Crystal	Symmetry	System	Theory	Theoretical direct gap Eg,dir [eV]
SrYAgSe3 (001) surface	P21/m	t_film = 8.9 Å	PBEsol	1.425
ScTlGeCl6	P312	-	PBEsol	3.056
Cd2SPo (110) surface	I-42d	t_film = 8.9 Å	HSE06	1.857
ZrNbNO3	P21	(100) surface, 10.0 Å film	HISS	4.532